Simulation summary

With HSE, we obtain for the Zn_{Cd} defect in MgCdSi₂P₄ [I4̄, tetragonal] (1 out of 4) (remark: doubtful: it includes the strain energy of another functional's geometry) a ΔE_sub of -0.26 eV.
With r²SCAN, we obtain for Pd substituting for Pt (site 3 of 5) in Mg3CrPt12 [P4/mmm] (1 in 24) (remark: doubtful) a ΔE_sub of 0.18 eV.
With DFT-LDA, we obtain for the As_{O} defect (site 3 of 4) in Bi₂Al₄O₉ [Pbam, orthorhombic] (1 out of 18) (remark: doubtful: it includes the strain energy of another functional's geometry) a ΔE_sub of 8.23 eV.
With HSE, we obtain for the Hg_{Sb} defect in CuSbSnS₄ [Imma, orthorhombic] (1 out of 4) (remark: doubtful: it includes the strain energy of another functional's geometry) a ΔE_sub of 0.20 eV.
Calculations on the P_{Te} defect (site 1 of 4) in MgBeCd₂Te₄ [P1, triclinic] (1 out of 16) with mBEEF (remark: doubtful: it includes the strain energy of another functional's geometry) yield a ΔE_sub of 1.73 eV.
With HSE06+D3(BJ), we obtain for the Ga_{In} defect in beta-InSe (1 out of 16) (remark: doubtful: it includes the strain energy of another functional's geometry) a ΔE_sub of -0.03 eV.
With PET-OMat-S (machine-learned potential), we obtain for the In_{Si} defect (site 4 of 7) in GeSi₇C₇Sn [P3m1, trigonal] (1 out of 21) a ΔE_sub of 0.92 eV.
With GGA-PBEsol, we obtain for the Cl_{Se} defect (next to 3 Pb and 3 Sn) in Pb₂SnS₂Se [P1, triclinic] (1 out of 6) (remark: doubtful) a ΔE_sub of -0.32 eV.
With rVV10, we obtain for the Pb_{Bi} defect (site 1 of 2) in Bi₂InSb₃Te₉ [P3m1, trigonal] (1 out of 6) a ΔE_sub of 0.11 eV.
With SevenNet-0 (machine-learned potential), we obtain for the As_{Ag} defect in L12 Pt₃Ag (1 out of 8) a ΔE_sub of -0.69 eV.
Calculations on the In_{Te} defect in β-TeO₃ (1 out of 8) with PET-OMat-S+D3(BJ) (machine-learned potential) yield a ΔE_sub of 3.61 eV.
With r²SCAN, we obtain for the P_{S} defect in ScInS₂ [P6₃/mmc, hexagonal] (1 out of 16) (remark: doubtful: the cells may differ in a second way, such as a distortion that only some of them made, so their differences needn't come from the stated change) a ΔE_sub of 2.14 eV.